Within rev-vdW-DF2, the reaction Ir(C2H4)2(acac)* → Ir(C2H4)2* + acac* on Ir(111) precovered with 11.2 Al per nm² (1.61 nm² cell, acac: acetylacetonate) (remark: this method missed its lab check on clean surfaces' barriers; the surface itself rearranges; the search may have missed a lower arrangement of the layer; DFT didn't follow the whole path) is found to have an energy of the transition state relative to the gas-phase reactant of -3.33 eV.
Within r2SCAN+rVV10//rev-vdW-DF2, Ru(acac)2(CO)2* -> Ru(acac)2(CO)* + CO* on Ru(0001), B precoverage 23.9 per nm² (1.59 nm² cell, acac: acetylacetonate) (remark: the same calculation in rev-vdW-DF2 missed its lab check on clean surfaces' barriers; the barrier may be too high, as the path starts above the reactants' lowest state; the saddle has no imaginary mode on a rigid slab; the surface itself rearranges; the search may have missed a lower arrangement of the layer) is found to have an energy of the transition state relative to the gas-phase reactant of -0.95 eV and an energy of the transition state less that on the clean surface, both relative to the gas of 2.51 eV.
the surface reaction HCOOH* → HCO* + OH* on Mo(110) precovered with 2.3 (EtCp)/nm² (cell cross-section 1.75 nm^2) was studied in optB88-vdW//rev-vdW-DF2 (remark: the same calculation in rev-vdW-DF2 missed its lab check on clean surfaces' barriers; any barrier to entering the layer is left out), where its energy of the transition state relative to the gas-phase reactant equals -1.14 eV.
Within rev-vdW-DF2, the reaction O2* → 2 O* on Rh(111) precovered with 9.9 CO per nm² (1.01 nm² cell) (remark: this method missed its lab check on clean surfaces' barriers; any barrier to entering the layer is left out) is found to have an energy of the transition state relative to the gas-phase reactant of -0.86 eV.